DFT results

Within r2SCAN meta-GGA, a Ta$_{2}$Co/AlN(10-10) Schottky contact is found to have a γ$_{int}$ of 2.51 J m⁻². Within r2SCAN+rVV10, cubic TaC(100)/CaCu5-type YCo$_{5}$(11-21) is found to have a work of separation of 3.45 J m⁻², a minimum atom–atom distance between film and substrate of 1.89 angstrom and a junction contact potential of -0.38 eV. a Cu/6H-SiC(000-1) Schottky contact was studied in r2SCAN meta-GGA, where its γ$_{int}$ equals 1.84 J m⁻². the junction between In$_{0.5625}$Al$_{0.4375}$As$_{0.875}$Sb$_{0.125}$ and In$_{0.5625}$Al$_{0.4375}$As$_{0.5625}$P$_{0.4375}$, pseudomorphic on InP(001) was studied in HSE06+SOC, where its band offset CBM(In$_{0.5625}$Al$_{0.4375}$As$_{0.5625}$P$_{0.4375}$) − CBM(In$_{0.5625}$Al$_{0.4375}$As$_{0.875}$Sb$_{0.125}$) equals 0.219 eV, its band offset VBM(In$_{0.5625}$Al$_{0.4375}$As$_{0.875}$Sb$_{0.125}$) − VBM(In$_{0.5625}$Al$_{0.4375}$As$_{0.5625}$P$_{0.4375}$) equals 0.357 eV, its calculated band gap E$_{g}$ of In$_{0.5625}$Al$_{0.4375}$As$_{0.875}$Sb$_{0.125}$ equals 1.039 eV and its calculated band gap E$_{g}$ of In$_{0.5625}$Al$_{0.4375}$As$_{0.5625}$P$_{0.4375}$ equals 1.614 eV. Chevrel-phase Mo$_{3}$Te$_{4}$(01-12)/rhombohedral PtTe(0001) was studied in r2SCAN+rVV10, where its work of separation equals 0.27 J m⁻², its minimum atom–atom distance between film and substrate equals 3.28 angstrom and its junction contact potential equals 0.48 eV. amorphous AlGaO3 on 4H-SiC was studied in dielectric-dependent PBE0 (remark: a learned potential made the glass), where its calculated band-gap energy of the gate insulator equals 5.827 eV. Within r2SCAN+rVV10 with HSE06 band edges, the Co(0001)–TiO2-terminated BaTiO$_{3}$(001) interface is found to have an n-type barrier height of 0.18 eV. rhombohedral CuAlO$_{2}$(01-12)/cubic CsBr(110) was studied in r2SCAN+rVV10, where its work of separation equals 0.59 J m⁻², its minimum atom–atom distance between film and substrate equals 2.84 angstrom and its interfacial dipole equals 1.08 eV. Within r2SCAN+rVV10 with HSE06 band edges, Fd-3m Lu2Ti2O7(110) on F-43m AlP(110) is found to have a band offset VBM(Lu$_{2}$Ti$_{2}$O$_{7}$) − VBM(AlP) of -0.99 eV and a band offset CBM(Lu$_{2}$Ti$_{2}$O$_{7}$) − CBM(AlP) of 1.01 eV. Within r2SCAN+rVV10, the Ag(001)–BeAl$_{2}$O$_{4}$(100) interface (remark: this method failed a lab check: a work of adhesion's change between two substrates) is found to have a work of separation of 1.22 J m⁻², an adhesion work (no more than twice the surface energy of the metal) of 1.22 J m⁻² and a θ$_{c}$ of 93 degrees. the tetragonal YSi$_{2}$(103)/rhombohedral SrCN$_{2}$(01-12) interface was studied in r2SCAN+rVV10 with HSE06 band edges (remark: this method failed a lab check: a barrier's change between two metals on one substrate), where its n-type barrier height equals 2.10 eV and its p-type barrier height equals 2.31 eV. Within r2SCAN+rVV10, L12 Ni$_{3}$Si(111)/hexagonal ScB$_{2}$(0001) is found to have a work of separation of 4.71 J m⁻², a minimum atom–atom distance between film and substrate of 1.97 angstrom and a junction contact potential of -0.42 eV. cubic SiGe(110)/trigonal MgAl$_{2}$C$_{2}$(10-11) was studied in r2SCAN+rVV10, where its work of separation equals 1.43 J m⁻², its minimum atom–atom distance between film and substrate equals 1.85 angstrom and its interfacial dipole equals 1.67 eV. Within r2SCAN+rVV10 with HSE06 band edges, the hexagonal CrSb(10-10)/orthorhombic Na$_{2}$S$_{5}$(110) interface (remark: this method failed a lab check: a barrier's change between two metals on one substrate) is found to have an n-type barrier height of 1.43 eV and a p-type barrier height of 1.35 eV. L12 ScRh$_{3}$(111)/trigonal SnS$_{2}$(0001) was studied in r2SCAN+rVV10 (remark: this method failed a lab check: work of separation), where its work of separation equals 2.14 J m⁻². Within r2SCAN+rVV10, VN(100)/ML ZrSe$_{3}$ (remark: the sheet didn't stay whole) is found to have a rigid work of separation of 1.297 J m⁻², an interlayer distance of 2.775 angstrom, a contact work function of 3.795 eV and a vacuum level with the sheet relative to that without it of 1.262 eV. SnSe$_{2}$/InSe bilayer was studied in r2SCAN+rVV10 with HSE06 band edges (remark: this method failed a lab check: barrier for holes), where its band offset VBM(InSe) − VBM(SnSe$_{2}$) equals 0.016 eV. Zr5Te4 on AlGaN2(10-10) was studied in r2SCAN meta-GGA, where its γ$_{int}$ equals 0.57 J m⁻². a Zn/BeTe(110) Schottky contact was studied in r2SCAN with HSE06 band edges (remark: this method failed a lab check: a barrier's change between two contacts on one III–V crystal; this method failed a lab check: a barrier's change between two nitrides or other such compounds on Si or Ge), where its n-type barrier height equals 1.59 eV and its p-type barrier height equals 0.81 eV. Within HSE06+SOC, In0.1875Al0.6875Ga0.125N/GaN on Mg0.3125Zn0.6875O(10−10) (remark: this method failed a lab check: barrier for holes) is found to have a band offset VBM(In$_{0.1875}$Al$_{0.6875}$Ga$_{0.125}$N) − VBM(GaN) of -0.336 eV. Within r2SCAN+rVV10, orthorhombic LaYO$_{3}$(100)/fcc Ni(110) (remark: this method missed its lab check) is found to have an out-of-plane static dielectric constant of the film of 27.1. Within r2SCAN+rVV10, the Ca(111)–Ta-terminated Ta$_{2}$B(001) interface is found to have a work of separation of 2.33 J m⁻², an adhesion work (no more than twice the surface energy of the metal) of 1.12 J m⁻², a θ$_{c}$ of 0 degrees and an interfacial distance of 2.92 angstrom. Within r2SCAN meta-GGA, a Sb/Ge(110) Schottky contact is found to have a γ$_{int}$ of 0.44 J m⁻². Within r2SCAN meta-GGA, the amorphous ZrO$_{2}$/Y$_{3}$Zn interface (remark: a learned potential made the glass) is found to have a work function of the separated electrode of 3.103 eV. Within r2SCAN+rVV10, tetragonal Ti$_{3}$Ge(110)/cubic Ca(111) is found to have a work of separation of 1.73 J m⁻², a minimum atom–atom distance between film and substrate of 2.96 angstrom and a junction contact potential of 0.59 eV. Within r2SCAN+rVV10, Cmce Ga(111) on P21/c As2Se3(010) (remark: this method failed a lab check: work of separation) is found to have a work of separation of 0.65 J m⁻². Within r2SCAN+rVV10, I41/amd TiO2(112) on I41/a CaWO4(001) is found to have a work of separation of 1.60 J m⁻², a minimum atom–atom distance between film and substrate of 2.15 angstrom and an interfacial dipole of 0.97 eV. Within r2SCAN+rVV10, bilayer NbSe2Br2 (remark: this method failed a lab check: work of separation) is found to have a work of separation of 0.233 J m⁻². Within r2SCAN+rVV10, cubic MgAl$_{2}$O$_{4}$(100)/cubic TiN(100) (remark: this method missed its lab check) is found to have an out-of-plane electronic dielectric constant of the film of 2.94. the amorphous ZrO$_{2}$/largely disordered AgOs interface, with 2 interfacial O atoms per nm² was studied in r2SCAN meta-GGA (remark: a learned potential made the glass; this method failed its lab check), where its effective work function (EWF) equals 4.492 eV. the amorphous Al$_{2}$O$_{3}$/largely disordered Ca interface, with 7 interfacial O atoms per nm² was studied in r2SCAN with HSE06 band edges (remark: a learned potential made the glass; doubtful), where its p-type barrier height equals 5.425 eV. Within r2SCAN+rVV10, orthorhombic YAlO$_{3}$(100)/cubic Li$_{2}$Se(110) is found to have a work of separation of 0.88 J m⁻², a minimum atom–atom distance between film and substrate of 1.89 angstrom and an interfacial dipole of -0.81 eV.